Task: estimate the r2SCAN+rVV10 result for C8H12S4 (P-1) (at 1.5 GPa).
Answer: calculated minimum direct band gap 1.649 eV

Q: What does DFT (r2SCAN) give for As2 O6 Ra1 (P-31m) (+2.4% uniaxial strain along [1-100], other dimensions held)?
A: The calculated minimum direct band gap is 3.982 eV.